Computed values

At the r²SCAN level, UBC (Cmcm) (+1.6% biaxial strain in the (001) plane) shows a lowest zone-center optical phonon frequency (negative if imaginary) of 125.2 cm^-1.